First-principles data

Within rev-vdW-DF2, the reaction TaCpN* → TaN* + (Cp)* on N-terminated ε-TaN(10-11) is found to have a Ta-C distance in the transition state (breaking bond) of 3.17 Å, a magnitude of the transition state's imaginary frequency (rigid slab) of 65 cm-1, a net Bader charge on the adsorbate in the transition state of -1.24 e and a zero-point correction to the forward barrier of -0.08 eV.

Within rev-vdW-DF2, the reaction TaCp(CO)2* → Ta(CO)2* + (Cp)* on Al-terminated Al3Ta(110) (remark: a much lower path may exist; DFT didn't follow the whole path) is found to have a Ta-C distance in the transition state (breaking bond) of 3.32 Å, a magnitude of the transition state's imaginary frequency (rigid slab) of 53 cm-1, a net Bader charge on the adsorbate in the transition state of -1.25 e and a zero-point correction to the forward barrier of -0.08 eV.